Calculated properties

[PBEsol ΔSCF on r²SCAN+rVV10 geometries] silanol-terminated SiO₂ (α-cristobalite, (101) face) with 4.9 single ≡Si–OH sites per nm², C atom (in C8H17FeN2; bonded to H, N and 2 C; one of 2 alike) of the adsorbed product of the step O-H* + Fe(iPr-amd)2 → O-Fe(iPr-amd)* + HiPr-amd (iPr-amd = N,N'-diisopropylacetamidinato), coverage 0.61 per nm² (remark: not checked against measurements; the product may have lower forms; less sure, as electrons probably drifted into a level that the hole pulls down): shift in C 1s core ionisation energy relative to carbon attached to 4 H in CH₄ gas = 0.14 eV
[PBEsol ΔSCF on r²SCAN+rVV10 geometries] fluorinated (-111) surface of monoclinic HfO₂ with 18.3 F atoms per nm², C atom (bonded to 3 H and C; C-C 1.53 Å; one of 3 alike) of intact adsorbed Hf(NEtMe)4, coverage 0.76 per nm² (remark: not checked against measurements; the surface is metastable, as it has a lower form; a bond of the surface opens): C 1s BE shift referenced to C attached to 3 H and one C in TEMAHf vapor = 0.81 eV